First-principles data

According to DFT (r2SCAN), trigonal YZn4Al4P8 (P-3m1, #164) has a formation energy ΔEcp relative to the most competing phases of 29 meV per atom and a density of states at the Fermi energy of 0.14 per eV per atom.

According to DFT (r2SCAN), rhombohedral YZnPO (R-3m, #166) has a ρ_calc of 5.09 g/cm^3 and a formation energy ΔEcp relative to the most competing phases of -38 meV per atom.

At the r2SCAN+rVV10 level, orthorhombic NbI3Cl2 (Imm2, #44) shows a volume of 38.0 Å3/atom.

At the the Wannier-Mott model (on r2SCAN's masses and permittivity) level, defect chalcopyrite CdGa2Se4 (I-4) shows an effective Bohr radius of the Mott-Wannier exciton of 29.6 Å and an Eb (Wannier-Mott) of 0.037 eV.